Zn4P6N12Se (I-43m): theory against experiment

### Lattice constant a
| source | value | notes |
|---|---|---|
| r2SCAN | 8.225 Å | calculated |
| HSE06 | 8.235 Å | calculated |
| measured | 8.239 Å | cubic |

### Density
| source | value | notes |
|---|---|---|
| r2SCAN | 4.14 g/cm³ | calculated |
| measured | 4.12 g/cm³ | cubic, calculated from X-ray cell |